Calculated properties

When the band of the O-H stretch of hydrogen-bonded OH bonded to Si (2 modes per cell) at the reacting site before the step Hf-O-H* + AlMe3 → Hf-O-AlMe2* + CH4 (earlier: HfCl4 binds at O-H and loses Cl as HCl, then H2O replaces the grafted group's Cl with OH, releasing HCl (three times)) on (101) surface of α-cristobalite SiO2 with 4.9 Q³ silanols/nm² (in-plane cell area of 1.6 nm²) is calculated with r2SCAN+rVV10 (remark: such values missed their lab check in r2SCAN+rVV10), the harmonic wavenumber (intensity-weighted mean) is 3338 cm-1 and the harmonic wavenumber with D in place of H is 2438 cm-1.